Computed values

At the DFT (r2SCAN) level, Ca₈Ir₂Sn (C2, monoclinic) shows a formation energy of -0.36 eV per atom.
According to r²SCAN+rVV10 shifted to the HSE06 gap, SeF (P1) has a refractive index at long wavelengths of 2.40, an electronic permittivity of 5.74, a refractive index at 589 nm of 2.75, a birefringence at long wavelengths of 0.689, a birefringence at 589 nm of 1.206 and an onset of direct absorption at 1 per μm of 2.34 eV.
According to DFT (r2SCAN), RbK₂Gd(PO₄)₂ (P3̄m1, trigonal) has a hole mass (in the ab plane) of 7.3 m_e and a hole mass (along c) of 3.9 m_e.
At the DFT (r2SCAN) level, HfFeRuSi (F4̄3m, cubic) shows a mean Bader charge (Hf) of 1.54 e, a mean Bader charge (Fe) of -0.34 e, a mean Bader charge (Ru) of -1.15 e and a mean Bader charge (Si) of -0.05 e.